When the magnesium(0001)/tungsten disulfide monolayer contact is calculated with r2SCAN+rVV10 with HSE06 band edges (remark: this method failed a lab check: a barrier's change between two contacts, against spectra), the Schottky barrier Φ_n is 0.468 eV and the Schottky barrier Φ_p is 1.60 eV. When monolayer MoTe2 on NbS2 is calculated with r2SCAN+rVV10 with HSE06 band edges (remark: this method failed a lab check: a barrier's change between two contacts, against spectra), the Schottky barrier Φ_n is 1.40 eV and the Schottky barrier Φ_p is -0.0225 eV. We ran r2SCAN+rVV10 with HSE06 band edges on cubic V₃Sn(110) on cubic barium stannate (110) (remark: this method failed a lab check: a barrier's change between two metals on one substrate) and found that its Schottky barrier Φ_n is -1.02 eV and its Schottky barrier Φ_p is 3.61 eV. We ran r2SCAN+rVV10 with HSE06 band edges on orthorhombic dimolybdenum carbide (010) on titanium dioxide (101) (I4₁/amd) (remark: this method failed a lab check: a barrier's change between two metals on one substrate) and found that its Schottky barrier Φ_n is 0.216 eV and its Schottky barrier Φ_p is 3.38 eV. We ran r2SCAN+rVV10 with HSE06 band edges on the Ti₃C₂Cl₂/molybdenum ditelluride monolayer contact (remark: this method failed a lab check: a barrier's change between two contacts, against spectra) and found that its Schottky barrier Φ_n is 0.881 eV and its Schottky barrier Φ_p is 0.495 eV. We ran r2SCAN+rVV10 with HSE06 band edges on cubic palladium(100) on hexagonal beryllium oxide (101̄0), lattice match 4 (remark: this method failed a lab check: a barrier's change between two metals on one substrate) and found that its Schottky barrier Φ_n is 5.65 eV and its Schottky barrier Φ_p is 3.94 eV. When hexagonal ThNi₂(101̄1) on orthorhombic AlGaN₂(100) [wurtzite (11-20)], lattice match 4 is calculated with r2SCAN+rVV10 with HSE06 band edges (remark: this method failed a lab check: a barrier's change between two metals on one substrate), the Schottky barrier Φ_n is 1.99 eV and the Schottky barrier Φ_p is 2.40 eV. When the zirconium digermanide/InGaAs₂(110) contact is calculated with r2SCAN with HSE06 band edges (remark: this method failed a lab check: a barrier's change between two contacts on one III–V crystal; this method failed a lab check: a barrier's change between two nitrides or other such compounds on Si or Ge), the Schottky barrier Φ_n is -0.163 eV and the Schottky barrier Φ_p is 0.682 eV. We ran r2SCAN+rVV10 with HSE06 band edges on cubic copper(111) on cubic boron arsenide (111)B (remark: this method failed a lab check: a barrier's change between two metals on one substrate) and found that its Schottky barrier Φ_n is 1.64 eV and its Schottky barrier Φ_p is 0.117 eV. When cubic aluminum(100) on monoclinic neodymium metaborate (101̄) is calculated with r2SCAN+rVV10 with HSE06 band edges (remark: this method failed a lab check: a barrier's change between two metals on one substrate; 4f levels left out), the Schottky barrier Φ_n is 3.54 eV and the Schottky barrier Φ_p is 3.91 eV. We ran r2SCAN+rVV10 with HSE06 band edges on orthorhombic platinum silicide (101) on cubic SiGe(110) (remark: this method failed a lab check: a barrier's change between two metals on one substrate) and found that its Schottky barrier Φ_n is 0.870 eV and its Schottky barrier Φ_p is 0.139 eV. When cubic aluminum(110) on hexagonal yttrium fluorosulfide (101̄0) is calculated with r2SCAN+rVV10 with HSE06 band edges (remark: this method failed a lab check: a barrier's change between two metals on one substrate), the Schottky barrier Φ_n is 0.384 eV and the Schottky barrier Φ_p is 3.15 eV.